Simulation summary

- MgTaAu6 (P4/mmm): DFT-r2SCAN formation energy -0.07 eV/atom
- Nb7Pt (I4/mmm): DFT-PBEsol formation energy -0.20 eV/atom
- YGe3 (Cmcm), at a pressure of 4 GPa: SevenNet-l3i5 (machine-learned potential) volume 20.0 Å³/atom
- SiO2 (I4/m): DFT-PBEsol (remark: doubtful) hole mass (harmonic mean over directions) 8.383 m_e
- TiMn2In (P4/mmm), on the lattice of TiMn2Al: DFT-PBEsol (remark: doubtful) orbital moment of the most magnetic element 0.020 μB
- Na2PbI4 (Cmmm): DFT-HSE06 volume 40.1 Å³/atom
- Ba3FeTa2O9 (P-3m1), (0001) biaxial strain, ε = +3%: DFT-HSE06 largest spin moment on one atom 3.707 μB
- LaAuO3 (Ama2): DFT-PBEsol bulk modulus 114 GPa